First-principles data

Within DFT-r2SCAN, ordered Ta1.75Nb0.25C (#6) is found to have a unit-cell edge length a of 4.940 angstrom, a b-axis length of 3.075 angstrom, a c-axis lattice parameter of 10.92 angstrom, a density of 14.09 g/cm³, a mean nearest-neighbor separation of 2.172 angstrom and an angle β between the conventional lattice vectors a and c of 90.04 °. Within DFT-PBEsol, Co3Ni2Cu2 (C2/m) is found to have a unit-cell edge length a of 10.68 angstrom, a b-axis length of 2.470 angstrom, a c-axis lattice parameter of 6.079 angstrom, a density of 9.389 g/cm³, a mean nearest-neighbor separation of 2.427 angstrom and an angle β between the conventional lattice vectors a and c of 111.6 °. Pd2AuIn4 (C2/m) was studied in DFT-PBEsol, where its unit-cell edge length a equals 7.271 angstrom, its b-axis length equals 4.278 angstrom, its c-axis lattice parameter equals 9.818 angstrom, its density equals 9.755 g/cm³, its mean nearest-neighbor separation equals 2.725 angstrom and its angle β between the conventional lattice vectors a and c equals 104.3 °. Mn2Fe4CoNi5 (#25) (ε_[010] = +1%, uniaxial) was studied in DFT-PBEsol, where its unit-cell edge length a equals 2.440 angstrom, its b-axis length equals 3.551 angstrom, its c-axis lattice parameter equals 14.68 angstrom, its density equals 8.952 g/cm³, its mean nearest-neighbor separation equals 2.420 angstrom and its distance from cobalt to the closest atom in its first coordination shell equals 2.388 angstrom. Within DFT-PBE, Zr2Mn3Sb4 (#10) is found to have a unit-cell edge length a of 8.964 angstrom, a b-axis length of 3.954 angstrom, a c-axis lattice parameter of 10.88 angstrom and an angle β between the conventional lattice vectors a and c of 90.40 °. Within DFT-HSE06, Rb2GeBr2I2 (#139) (biaxially strained by -2% in the (001) plane) is found to have a unit-cell edge length a of 5.425 angstrom, a c-axis lattice parameter of 18.67 angstrom, a density of 3.972 g/cm³, a mean nearest-neighbor separation of 3.089 angstrom, a distance from germanium to the closest atom in its first coordination shell of 2.713 angstrom and a longest Ge bond length in the first coordination shell of 3.033 angstrom. Within DFT-r2SCAN, PdPt2NiGe2 (#156) (ε_[1-100] = +1.5%, uniaxial) is found to have a unit-cell edge length a of 4.046 angstrom, a c-axis lattice parameter of 6.469 angstrom, a density of 12.83 g/cm³, a mean nearest-neighbor separation of 2.450 angstrom, a distance from platinum to the closest atom in its first coordination shell of 2.474 angstrom and a longest Pt bond length in the first coordination shell of 3.021 angstrom. Within DFT-r2SCAN, TaNb2CN2 (P-3m1) is found to have a unit-cell edge length a of 3.127 angstrom, a c-axis lattice parameter of 7.747 angstrom, a density of 10.30 g/cm³ and a mean nearest-neighbor separation of 2.187 angstrom.